First-principles data

compound & space group & theory & result \\
\hline
La$_{5}$YSn$_{3}$ & P6$_{3}$/mcm & DFT (r2SCAN) & magnetisation 0.20 T; spin polarisation at Fermi level 35 % \\
K$_{4}$PbPu$_{3}$O$_{12}$ & Im$\bar{3}$m & DFT (r2SCAN) & magnetisation 0.22 T \\
CoPt4 & I4/mmm & DFT (r2SCAN) & magnetisation 0.54 T; spin polarisation at Fermi level -38 % \\
Mo3CrGa2C2 & P3m1 & DFT (r2SCAN) & magnetisation 0.27 T; spin polarisation at Fermi level -14 % \\